PBEsol on HSE06 geometries run on 2H-aluminium nitride, complex formed by a Zr substitutional on Al and a Ti substitutional on Al, charge +1, spin 1/2, about Cs symmetry, nucleus: Al with 4 N at 1.87 to 1.90 Å, 3.16 Å from the atom with the most spin, mean of 2 alike finished: quadrupole coupling constant C_Q(²⁷Al) = 2.00 MHz, net unpaired spin inside the atomic Voronoi polyhedron = 0.004 electrons
HSE06 run on α-aluminum(III) oxide, Rh in an interstitial position, charge +2, spin 1/2, about Ci symmetry, nucleus: Al with 6 O at 1.81 to 2.08 Å, 2.86 Å from the atom with the most spin, mean of 2 alike finished: quadrupole coupling constant C_Q(²⁷Al) = -2.48 MHz, asymmetry parameter η = 0.59, net unpaired spin inside the atomic Voronoi polyhedron = -0.002 electrons, p-projected spin magnetization within the atom's PAW sphere = -0.001 electrons